InPdRuMg (F-43m), -2.4% biaxial strain in the (111) plane, other dimensions held by DFT-HSE06 => density of states within about 0.2 eV of the Fermi level 0.292 states/eV per atom, mean Fermi velocity 7.942 10⁵ m/s, energy relative to the unstrained cell 21.66 meV/atom, mean in-plane stress, positive in tension -9.659 GPa
MoCo2B4 (Immm) by BEEF-vdW => density of states within about 0.2 eV of the Fermi level 0.281 states/eV per atom
Au4ScY3 (P4/mmm) by DFT-PBEsol => density of states within about 0.2 eV of the Fermi level 0.665 states/eV per atom, shear modulus (Hill average) 38.09 GPa, Young's modulus (Hill average) 101.5 GPa, elastic constant C11 147.6 GPa, elastic constant C12 72.94 GPa, elastic constant C13 79.71 GPa
SnTi3 (Pm-3n) by DFT-PBEsol => density of states within about 0.2 eV of the Fermi level 1.644 states/eV per atom, shear modulus (Hill average) 37.64 GPa, Young's modulus (Hill average) 102.6 GPa, elastic constant C11 213.6 GPa, elastic constant C12 79.75 GPa, elastic constant C44 25.09 GPa
NaCl-type lanthanum monoxide, +3% biaxial strain in the (001) plane, other dimensions held by DFT-r2SCAN => density of states within about 0.2 eV of the Fermi level 0.540 states/eV per atom, mean Fermi velocity 6.685 10⁵ m/s, Drude plasma energy (mean over directions) 6.362 eV, Drude plasma energy (in the basal plane) 6.324 eV, Drude plasma energy (along c) 6.438 eV, resistivity times mean free path, ρλ (mean over directions) 9.094 10⁻¹⁶ Ω m²
FeWV2Ta2 (P4mm) by r²SCAN+rVV10 (remark: doubtful) => density of states within about 0.2 eV of the Fermi level 0.669 states/eV per atom, largest spin moment on one atom 1.994 μB
SnPd5 (C2) by DFT-HSE06 => density of states within about 0.2 eV of the Fermi level 0.390 states/eV per atom, shear modulus (Hill average) 43.71 GPa, Young's modulus (Hill average) 120.6 GPa, Poisson's ratio (Hill average) 0.380, longitudinal speed of sound in a polycrystal 4.418 km/s, transverse speed of sound in a polycrystal 1.947 km/s
In3AlSe4 (Pm-3m) by DFT-r2SCAN => density of states within about 0.2 eV of the Fermi level 0.430 states/eV per atom
V2Ti2CN (Imm2) by DFT-HSE06 => density of states within about 0.2 eV of the Fermi level 0.299 states/eV per atom
NbWSiC3 (P3m1), +0.8% biaxial strain in the (10-10) plane by r²SCAN-L => density of states within about 0.2 eV of the Fermi level 0.442 states/eV per atom, energy relative to the unstrained cell 2.002 meV/atom, mean in-plane stress, positive in tension 3.447 GPa
AgGaTe2 (silver gallium ditelluride) (P3m1) by DFT (LDA) => density of states within about 0.2 eV of the Fermi level 0.680 states/eV per atom
RuTaC (P-62m) by LAK => density of states within about 0.2 eV of the Fermi level 0.494 states/eV per atom
Mo4V (R-3m) by DFT-PBEsol => density of states within about 0.2 eV of the Fermi level 0.521 states/eV per atom, shear modulus (Hill average) 121.3 GPa, Young's modulus (Hill average) 316.0 GPa, elastic constant C11 420.0 GPa, elastic constant C12 179.7 GPa, elastic constant C13 199.7 GPa
SrMgGaGe2 (I-4m2) by DFT-PBEsol => density of states within about 0.2 eV of the Fermi level 0.320 states/eV per atom, shear modulus (Hill average) 21.73 GPa, Young's modulus (Hill average) 57.23 GPa, elastic constant C11 87.18 GPa, elastic constant C12 30.16 GPa, elastic constant C13 37.88 GPa
Sn2CuNiCo (P3m1), -1% biaxial strain in the (11-20) plane by DFT-PBEsol => density of states within about 0.2 eV of the Fermi level 0.561 states/eV per atom, energy relative to the unstrained cell 2.338 meV/atom, mean in-plane stress, positive in tension -2.500 GPa
WZr3 (Pm-3n) by r²SCAN+SOC => density of states within about 0.2 eV of the Fermi level 1.549 states/eV per atom